Calculated properties

| compound | symmetry | system | theory | computed band gap [eV] |
|---|---|---|---|---|
| V$_{6}$MoFe | P4/mmm | under biaxial strain of +2.4% in the (001) plane | GGA-PBEsol | 0.0 |
| Mn$_{4}$CoNi$_{3}$ | Fmm2 | - | r²SCAN | 0.0 |
| MoRu5 | Cmmm | -2% biaxial strain in the (001) plane | r²SCAN | 0.0 |
| CoPt6Fe5 | Cmmm | at 7.5 GPa | PBEsol+DMFT | 0.0 |
| AlSr$_{2}$NbO$_{6}$ | P4/mmm | P4/mmm ordered phase, 67% dissimilar pairs | LDA | 2.3 |
| C$_{3}$H$_{5}$AuClN | P2$_{1}$/m | pressure: 2 GPa | evGW0@r2SCAN | 5.4 |
| 1T-silicon ditelluride | - | +3% strain along the [11$\bar{2}$0] axis, no transverse cell relaxation | HSE06+D3(BJ) | 0.0 |
| V$_{2}$Si$_{5}$C$_{7}$ | R3m | - | GGA-PBEsol | 0.0 |
| YMn2O6 | P-31m | - | PBEsol+DMFT | 0.0 |
| ordered Ba$_{0.25}$Sr$_{0.25}$Ca$_{0.5}$Se$_{2}$ | P422 | lattice parameters set to BaSrCa$_{2}$Te$_{8}$ values | HLE17 | 1.4 |
| Ti$_{2}$WAl$_{2}$ | P4/mbm | - | rev-vdW-DF2 | 0.0 |
| La$_{4}$SnPbO$_{10}$ | P2/m | under uniaxial strain of +3% in the [010] direction | HSE | 2.6 |